At the TASK on r2SCAN geometries level, carbon-doped AlP (F-43m) with a dopant concentration of 7.6×10²⁰ atoms/cm³ (3.12% of the phosphorus replaced) (periodic array of neutral dopants, at the undoped r2SCAN lattice, no spin-orbit coupling) (remark: not checked against measurements) shows a doping-induced shift of the lowest level of the split conduction band edge of 0.038 eV, an unfolded spectral weight of the lowest component of the split conduction band minimum of 66 %, a doping-induced shift of the second-lowest level of the split conduction band edge of 0.138 eV and a spectral weight carried by the second-lowest level arising from the conduction-band-edge splitting of 33 %.
At the DD-PBE0 on HSE06 geometries level, a defect pair of Y-site Ca and Y-site Si in cubic yttrium(III) oxide (charge -1, spin 1/2, on the Y site with 6 O at a mean 2.28 Å and the Y site with 6 O at a mean 2.28 Å, about C1 symmetry, nucleus: Y with 6 O at 2.22 to 2.68 Å, 3.89 Å from the atom with the most spin) (remark: this charge is never the stable one) shows a site spin magnetisation (Voronoi-cell integration) of 0.209 electrons.
According to harmonic transition-state theory on rev-vdW-DF2, the decomposition of surface-bound CHC(O)CHC(CH)O to surface-bound CHC(O)CC(CH)O and hydrogen adatom on Ir(100) (remark: this method missed its lab check on barriers; the barrier may be far too high, as the top wasn't joined to the reactant; no saddle, as the path falls straight to the products) has a log10 of the forward rate constant in s⁻¹ at 200 °C of 9.4, a log10 of the forward rate constant in s⁻¹ at 300 °C of 10.3, a log10 of the forward rate constant in s⁻¹ at 400 °C of 10.9 and a log10 kb (s⁻¹ per site, unit coverages) at 300 °C of 4.4.
At the r2SCAN+rVV10 level, a gain peak (mostly the symmetric C-H stretch of CH3 bonded to O) in the infrared difference spectrum (after less before, reacting groups only, field normal to the surface, 20 cm-1 line width) of the step Si-H* + Hf(MeCp)2Me(OMe) → Si-Hf(MeCp)2(OMe)* + CH4 on Si(100)-(2×1), with one H on each dimer atom (1.2 nm² cell) (remark: the product may have lower forms) shows a harm. freq. of 2951 cm-1.
At the r2SCAN level, Pca2₁ ZrO2 with 3.12% Be on cation sites, compensated by vacancies on 1.56% of O sites ((111) film at -2% biaxial strain, one quasi-random Zr31BeO63 cell, uniform polarization reversal with oxygen crossing the cation planes, through Pbcm) (remark: the same calculation in r2SCAN+rVV10 missed its lab check; real films switch at far lower fields) shows a forward intrinsic coercive field (maximum-slope estimate from the switching path) of 20.2 MV/cm and an intrinsic coercive field from the maximum slope of the switching path, backward of 12.8 MV/cm.
At the PBE0-D3(BJ)//ωB97X-D3(BJ) level, the gas-phase protolysis TaH3Cp2 + CH3SH → TaH3(CH3S)Cp + CpH (remark: the same calculation in ωB97M-V missed its lab check on transition metals' reaction enthalpies) shows a molar reaction enthalpy ΔrH at T = 298 K of 111.2 kJ mol⁻¹.
According to r2SCAN, interstitial F near the interface of amorphous Al2O3 on amorphous InGaZn4O7 (0.9 Å into the amorphous Al2O3 from interface 1, bonded to 1 Al + 1 Ga + 1 Zn at charge -1, Fermi level at the VBM of amorphous InGaZn4O7, against F2 molecules) (remark: one site in one model; not converged with the cell's size; not checked against measurements) has a defect formation energy in charge state -1 of -1.32 eV.
According to B3LYP-D4/C-PCM, transition state 2 in the aqueous-phase scission of the Ge-Si bond of Ge(OH)3-SiH3, a cluster model of SiGe, by the OH⁻ anion accompanied by N(CH3)4⁺ (3 further explicit waters, etchant at 1 mol/L, its parts already together, associative path; at this point: Ge-Si breaks) has a Ge(central)–Si(leaving) bond length of 3.610 Å and a magnitude of the imaginary vibrational frequency of 49 cm-1.
At the rev-vdW-DF2 level, atomic nitrogen occupying a subsurface interstice of cobalt/silicon-terminated CoSi(100) (1.3 N atoms/nm², most stable site up to 2.15 Å deep) shows a lowest of the three vibrational frequencies of N (host atoms fixed) of 476 cm-1, a wavenumber ν̃ of the second highest of three localised nitrogen vibrations in a static lattice of 588 cm-1 and a N vibrational frequency (highest of three modes, frozen lattice) of 725 cm-1.
At the PBEsol level, the band of the Mo-Cl stretch of Cl bonded to Mo (one mode per cell) at the reacting site before the step MoO2Cl* → MoO2* + Cl* (earlier: MoO2Cl2 dissociates at its bond to Cl) on adsorbate-free Rh(111) (1.0 nm² cell) (remark: not checked against measurements) shows an absolute IR intensity A per cell (E-field perpendicular to the surface) of 37 km/mol.
At the DD-r2SCAN + one-dimensional multiphonon theory with HSE06 coupling level, Ta on Hf's site next to interstitial H in monoclinic HfO2 (space group P21/c) (net spin 1 μB at charge +1 and 0 μB at charge 0, in a metastable form at charge +1) (remark: one charge is never the lowest (negative U); a lower electronic state was found; the carrier changes its orbital on the way; one vibration describes it poorly; the host also self-traps holes; such values missed their lab check badly, and real capture can be far faster) shows a direct multiphonon hole capture cross-section at room temperature, charge state 0 of 2.4e-19 cm².
At the HISS level, Al on Si's site with added H near the interface of nitrided SiO2 on 4H-SiC(11-20) (2.1 Å into the 4H-SiC from interface 1) (remark: one site in one model; shallow levels aren't counted; its depth differs with its charge) shows a stable charge state across the 4H-SiC band gap of 0.00 e.
At the r2SCAN+rVV10 level, the band of the Si-O stretch of OH bonded to Si (mixed with the motion of the slab's own bonds; bend of OH bonded to Si; 5 modes per cell) at the reacting site before the step Ta-O-H* + HfCl4 → Ta-O-HfCl3* + HCl (earlier: TaCl5 binds at O-H and loses Cl as HCl, then H2O replaces the grafted group's Cl with OH, releasing HCl (four times)) on (101)-oriented alpha-cristobalite SiO2 with 4.9 Q3 Si-OH surface sites per nm² (1.6 nm² cell) (remark: not checked against measurements) shows an absolute IR intensity A per cell (E-field perpendicular to the surface) of 310 km/mol.
According to HSE06 on r2SCAN geometries, an O atom (bonded to 4 In; 3.41 Å from the defect) at an O vacancy holding one H (charge -1; as H on metal; the missing O was bonded to 4 In; nearest metals In at 2.1 Å, In at 2.1 Å, In at 2.5 Å, In at 2.6 Å and In at 2.8 Å) in amorphous In-Ga-Zn oxide (In:Ga:Zn = 3:1:1) (remark: such values missed their lab check; a learned potential made the glass; it may ionize in a larger cell; metals trap two of the electrons, and in HSE06 such forms are almost never as stable as charge +1) has a C_Q(¹⁷O) of -2.61 MHz.
According to HSE06, hydrogen interstitial (H_i) in amorphous In-W oxide with In:W = 14:1 (mean over sites, Fermi level at the conduction band minimum, against ½H2) (remark: a learned potential made the glass; not checked against measurements; single trapped electrons weren't searched, and may be lower in hybrids; some of its traps are shallow in r2SCAN, and may ionise in a larger cell) has a formation energy in charge state -1 of 0.69 eV.
According to r2SCAN ΔSCF, a Hf atom (bonded to 6 O at 2.01 to 2.31 Å and 1 F at 2.08 Å; bonded to the added F; 2.7 Å into the orthorhombic Hf0.5Zr0.5O2 from the electrode's outer plane that the polarization points towards) at F on O's site (3.8 Å into the orthorhombic Hf0.5Zr0.5O2 from the electrode's outer plane that the polarization points towards) in a stack of TiN(111)/o-Hf0.5Zr0.5O2/TiN(111) capacitor with 5.6 excess O atoms/nm² (remark: atoms' shifts narrowly missed their lab check; one small model of the interface; the oxide has a head-to-head domain wall; without the defect, a final state screened by an electron from the metal, up to 1 eV under the poorly screened one; a final state screened by an electron from the metal, up to 1 eV under the poorly screened one; the frozen core made Hf's shifts 21% too large in test molecules) has an EB(Hf 4f, with defect) − EB(Hf 4f, same atom without defect) of -0.08 eV.